Computed values

GeO8Sn3 (space group Immm, orthorhombic), interstitial cobalt by r2SCAN, against HSE06's band edges -> defect's deepest level, from the nearer band edge 1.11 eV
iron monoarsenide (FeAs) (space group P63/mmc, hexagonal), (11-22) facet by r2SCAN -> surface energy 0.87 J/m2
Hf6N2O (space group P-31m, trigonal) by r2SCAN+rVV10 -> volume 15.2 Å³/atom
Tl2MgCl8 (space group C2/m) by r2SCAN+rVV10 -> energy of formation -1.27 eV/atom
CaMgO2 (space group Pnma), (102) surface by r2SCAN -> ionization energy 4.01 eV
potassium tetrasilicate (K2Si4O9) (space group P-1, triclinic) by r2SCAN -> shear modulus 19 GPa, Young's modulus 44 GPa; vs observed: K2Si4O9 (amorphous): shear modulus = 19.35 GPa, Young's modulus = 48 GPa
6H-Ba3NiO9Ru2 by r2SCAN -> calculated band gap 1.21 eV
WTeSe (space group C2/m), neutral W vacancy, W-rich by r2SCAN+rVV10 -> defect formation energy 2.05 eV